HSE06 on r2SCAN geometries run on reduced-density amorphous InGaZnO4 (ρ = 5.24 g cm⁻³), Zn atom (with a share of the trapped electrons; neighbours O at 1.95, 1.97 and 1.99 Å; nearest metal Ga at 2.44 Å; 1.52 Å from the defect) at an O vacancy (charge 0; the missing O was bonded to 2 Ga and 1 Zn; nearest metals Zn at 1.5 Å, Ga at 1.5 Å, Ga at 2.6 Å, In at 3.3 Å and In at 3.8 Å) (remark: such values missed their lab check; a learned potential made the glass; includes a lasting rearrangement of the glass) finished: quadrupole coupling C_Q of ⁶⁷Zn = 6.7 MHz, field-gradient asymmetry η = 0.53